compound	symmetry	case	theory	remark	result
ScVB4	-	(11-20) thin film, about 8 Å thick, with titanium in place of the outermost scandium	DFT-PBEsol	-	average nearest-neighbor distance 1.938 angstrom; thickness d from the bottommost to the topmost atom 6.011 angstrom; substituent–host NN distance in the slab 2.428 angstrom
Ta3RuSe8	Cm, #8	-	r2SCAN+rVV10	-	a 6.803 angstrom; unit-cell parameter b 25.48 angstrom; unit-cell edge length c 3.457 angstrom
(010)-oriented Na2Li2NpO5 surface	Cm, #8	t_film = 4.5 Å	DFT (r2SCAN)	-	EA 2.3 eV
HfPd5Al	P4/mmm	-	HISS	doubtful	density of states N(E) averaged over approximately EF ± 0.4 eV 0.141 states/eV per atom
(001)-oriented YbNiGa surface	Pnma, #62	t_film = 11.0 Å	HSEsol	doubtful: it includes the strain energy of another functional's geometry	surface energy γ 1.2 J/m2
SrScPt2In	I-4m2, #119	In-site Cd, substituted fraction x = 1/5	EV93	-	density of states N(E) averaged over approximately EF ± 0.4 eV 0.639 states/eV per atom
(001)-oriented Sc2Zr3Ni2 surface	C2/m, #12	t_film = 15.0 Å	HISS	-	density of states N(E) averaged over approximately EF ± 0.2 eV 0.618 states/eV per atom
aluminum antimonide (AlSb)	F-43m, #216	-	SOGGA11	-	ne − no 0.000
(100)-oriented Cs2OsO2Cl4 surface	I4/mmm, #139	t_film = 3.6 Å	r2SCAN+rVV10	-	surface energy γ 0.2 J/m2
(100)-oriented V5Al3 surface	I-4m2, #119	t_film = 7.4 Å	DFT (r2SCAN)	-	density of states N(E) averaged over approximately EF ± 0.2 eV 0.880 states/eV per atom
BaSrIn	-	(110) thin film, about 14 Å thick, with lanthanum in place of the outermost barium	DFT-PBEsol	-	average nearest-neighbor distance 3.369 angstrom; thickness d from the bottommost to the topmost atom 11.39 angstrom; substituent–host NN distance in the slab 3.192 angstrom
Ca4FeNi2C5	C2/m, #12	-	DFT-PBEsol	not the ground state	bulk modulus B0 84 GPa
Y2HfIr3	P4/mmm	-	hybrid DFT (HSE06)	doubtful	density of states N(E) averaged over approximately EF ± 0.4 eV 0.286 states/eV per atom
LaRhNiSnAs	P4/nmm, #129	-	HSEsol	-	density of states N(E) averaged over approximately EF ± 0.2 eV 0.415 states/eV per atom
AlGe9Si2	P1, #1	intermediate pair	DFT (r2SCAN)	-	calculated largest gap near EF 0.203 eV; calculated E_LUMO − E_HOMO 0.000 eV
W3Mo	C2/m, #12	neutral Mo vacancy, in the molybdenum-rich limit, using a cell of 32 atoms	MACE-MPA-0 (machine-learned potential)	-	E_f 3.3 eV
FeRh4Si2	R-3m, #166	Fe-site Zn, substituted fraction x = 1/4	DFT (r2SCAN)	-	density of states N(E) averaged over approximately EF ± 0.4 eV 0.329 states/eV per atom; spin polarization near the Fermi level -12.99 %; total spin magnetic moment of the cell 12.92 Bohr magnetons; max. atomic spin moment ms 3.344 Bohr magnetons
Sc3Se	Cmcm, #63	-	SevenNet-l3i5 (machine-learned potential)	-	bulk modulus B0 64 GPa
Sn3GeS4Se4	Pm	sheet, 2 layers	optB88-vdW	-	ionization potential 6.3 eV
(11-20)-oriented RbLiRuF6 surface	P312, #149	t_film = 5.3 Å	DFT (r2SCAN)	doubtful: the run may have ended in a false, metastable or unconverged electronic or spin state	EA 5.3 eV
(100)-oriented W2B3 surface	Imm2, #44	t_film = 4.5 Å	r2SCAN+SOC	-	calculated bandgap energy 0.0 eV
SnPt2STe5	Cm, #8	-	r2SCAN+D3(BJ)	-	density of states N(E) averaged over approximately EF ± 0.4 eV 0.264 states/eV per atom
CaLa2Te3	-	(10-10) thin film, ~12 Å thick ({211} of the parent cubic lattice), outermost La replaced by Y	DFT-PBEsol	-	average nearest-neighbor distance 3.027 angstrom; thickness d from the bottommost to the topmost atom 10.17 angstrom; substituent–host NN distance in the slab 2.909 angstrom
L12 titanium trialuminide	Pm-3m, #221	Al-site Si, substituted fraction x = 1/48	hybrid DFT (HSE06)	-	density of states N(E) averaged over approximately EF ± 0.4 eV 0.433 states/eV per atom